Calculated properties

Within G0W0@ωB97X-D3(BJ)//ωB97X-D3(BJ), gaseous CoCl2(py) (name: dichloro(pyridine)cobalt) (remark: not checked against measurements) is found to have a binding energy of occupied level 37 counted down from the HOMO, degenerate levels counted once of 30.4 eV.
Within LC-ωPBE, a Si dangling bond (backed by two Si and one O) near the interface of HfO2/SiO2 on Si(001) (model 2) (0.5 Å into the Si from interface 1, the upper (001) face of Si against SiO2, total charge 0, reaction: Si• + HCl → Si-Cl + H) (remark: one path at one site in one model; not checked against measurements) is found to have a forward barrier height of 0.80 eV, a reverse activation energy of 0.80 eV and an EFS − EIS of 0.00 eV.
A P–N defect pair (P_In–N_P) in zinc-blende indium phosphide (charge 0, C3v symmetry, local vibrational mode: the 2nd highest of 7 found about its light atoms, 2-fold degenerate) was studied in HSE06 at r²SCAN's lattice (remark: further local modes may be missing), where its harmonic vibrational frequency (64-site supercell, single k-point) equals 394 cm⁻¹.
An N atom (bonded to O and Co) of intact adsorbed Co(CO)3(NO) on Ru(0001)-p(2×2)-O (θ = 1/4, hcp sites) (coverage 0.99 per nm²) was studied in RPBE ΔSCF on r²SCAN+rVV10 geometries (remark: not checked against measurements), where its N 1s CLS with the bare substrate's work function added, vs. gaseous Co(CO)3(NO) (N site bonded to O and Co) equals -2.99 eV.
A S–Au defect pair (S_Si–Au_Si) in c-silicon (charge 0, spin 1/2, about Cs symmetry, nucleus: Si with 4 Si at 2.35 to 2.36 Å, 5.86 Å from the atom with the most spin, mean of 2 alike) was studied in HSE06 (remark: the isotropic part lacks core polarization), where its ²⁹Si Fermi contact term equals -10.7 MHz and its ²⁹Si anisotropic hyperfine parameter b (with A∥ = a + 2b) equals -1.88 MHz.
Within HSE06, a Ga atom (bonded to 3 O at 1.97 to 2.15 Å and 2 Sb at 2.68 to 2.73 Å; 0.5 Å into the GaSb from the interface) in a stack of Al2O3-covered, gallium-terminated GaSb(001) (remark: one small model of the interface) is found to have a ground-state IAO charge of Ga of 0.59 e.
EtOH adsorbed on chlorinated α-Al2O3(0001), with 5.1 terminal Cl and 5.1 bridging OH per nm² (coverage 0.73 per nm², intact) was studied in rev-vdW-DF2//r²SCAN+rVV10 (remark: not checked against measurements), where its adsorption energy (negative if bound) equals -1.00 eV.
A C atom (bonded to 4 C; one of 2 alike) of intact adsorbed 2,2,6,6-tetramethyl-3,5-heptanedione (enol) on clean (111) surface of copper (coverage 0.67 per nm²) was studied in r²SCAN ΔSCF on r²SCAN+rVV10 geometries (remark: not checked against measurements), where its core-level C 1s binding-energy shift (relative to C bonded to 4 C in gaseous Hthd, a mean over 2 such atoms, after adding the adsorbate-free surface's work function) equals -0.51 eV, its initial-state part of the C 1s shift (relative to C bonded to 4 C in gaseous Hthd, a mean over 2 such atoms, after adding the adsorbate-free surface's work function) equals 1.01 eV and its final-state (screening) part of the C 1s shift (relative to C bonded to 4 C in gaseous Hthd, a mean over 2 such atoms, after adding the adsorbate-free surface's work function) equals -1.52 eV.